Compound  Space group  System  Functional  Remark  Result
CaLaCo  C2/m  -  r2SCAN+rVV10  -  shortest distance between atoms in adjacent layers 3.99 Å
ZrO2 (zirconium dioxide)  Pca2_1  fluorine-for-oxygen substitution, site 4a: 0.13 0.43 0.36  DD-RSH-CAM  further charges may be stable  transition level ε(+/0) measured from the VBM 5.79 eV; transition level ε(+/0) measured down from the CBM 0.66 eV
Ca(NH3)2(BH4)2 (calcium borohydride diammoniate)  Pbcn  (100) surface, outermost layer 2 H (out of 3 H), subsurface H, HB (out of NH2B), NH (out of NH2B), H, H (out of 3 H) and Ca, from the bulk band edges  HSE06  -  ionisation energy 7.93 eV
La5Sb3Br  P6_3/mcm  (0001) surface, outermost layer 2 La (out of La2Br), subsurface La3Sb3  r2SCAN+rVV10  -  E_vac − EF 2.45 eV
BaDy2PdO5  P4/mbm  Pd on Ba's site, in the growth that favours it most  r2SCAN with HSE06 band edges  -  E_form (EF at midgap) 2.14 eV
Sr5W3O14  Cc  (001) surface, ending in Sr over Sr and O, from the bulk band edges  HSE06  -  conduction band minimum below the vacuum level 0.76 eV
Zn0.491Cd0.509S  F-43m  random alloy  HSE06  -  calculated E_gap 2.57 eV
cubic hafnium(IV) nitride  -  sulfur-for-nitrogen substitution, at the chemical potentials of the host's decomposition phases  r2SCAN with HSE06 band edges  -  E_f(q = +1, EF = E_VBM) 2.68 eV; E_f(q = 0, EF = E_VBM) 4.62 eV
B-tantala  C2/c  yttrium-for-tantalum substitution, in the growth limit that most favours this defect  r2SCAN with HSE06 band edges  further charges may be stable  E_f(q = 0, EF = E_VBM) 4.76 eV; E_f(q = -1, EF = E_VBM) 5.61 eV; E_f(q = -2, EF = E_VBM) 6.80 eV
Lu0.9Bi0.1VO4  I41/a  random alloy  r²SCAN  -  average Lu–O nearest-neighbor distance 2.32 Å; average Bi–O nearest-neighbor distance 2.42 Å
double perovskite LiBa2OsO6  -  (100) surface, outermost layer half a plane of Ba, subsurface O  r²SCAN  -  γ_surf 1.03 J m⁻²
CaYCuTe3  P2_1/m  (10-1) surface, outermost layer Ca, subsurface Te  r2SCAN+rVV10  -  Ca surface-atom displacement along the outward normal, referenced to the slab center -0.65 Å